Formula  Symmetry  Case  Theory  Remark  Surface energy [J m-2]
Hf₄MoPd(101)  P4/mmm, no. 123  9.4 Å thick layer  rMS-RPBEl  doubtful: it includes the strain energy of another functional's geometry  2.13
Zr4Al  I4/m  (001) surface, 4.2 Å film  r2SCAN+rVV10  doubtful: it includes the strain energy of another functional's geometry  1.63
Pt₂AuAg₈(100)  C2/m, no. 12  21.0 Å thick layer  r2SCAN  -  1.57
CsRb₄F₅(010)  C2/m, no. 12  6.0 Å thick layer  LDA  doubtful: it includes the strain energy of another functional's geometry  0.55
SrTiF6  Fm-3m  (110) surface, 9.1 Å film  PBEsol  -  0.50
ScIn₂GaN₄(010)  C2/m, no. 12  8.0 Å thick layer  AM05  doubtful: it includes the strain energy of another functional's geometry  1.99
BaAuNiSn₂(100)  P4/nmm, no. 129  7.0 Å thick layer  r2SCAN+rVV10  -  0.93
HfCrRuAl(110)  F4̄3m, no. 216  11.0 Å thick layer  r2SCAN+SOC  doubtful: it includes the strain energy of another functional's geometry  2.43